2H-SnS2, +2% [1-100] uniaxial strain by HSE => computed E_g (direct) 2.235 eV [experiment: unstrained SnS2 (CdI2 type, P-3m1): smallest direct gap = 2.88 eV (single crystal, forbidden direct transitions, optical absorption)]
wurtzite MgTe (P63mc), at 3 GPa by LDA => computed E_g (direct) 2.572 eV [experiment: MgTe (β, wurtzite, P63mc) at ambient pressure: band gap = 3.49 eV (direct)]
ordered Sc0.25Al0.75N (Pm-3m), +3% [110] uniaxial strain by r2SCAN0 => computed E_g (direct) 4.257 eV
KScO2 (I41/amd) by r2SCAN0 => computed E_g (direct) 5.403 eV